Simulation summary

With r2SCAN, we obtain for Y<sub>7</sub>Pd<sub>2</sub>S<sub>2</sub> (Imm2, orthorhombic) a states at the Fermi level of 0.75 per eV per atom.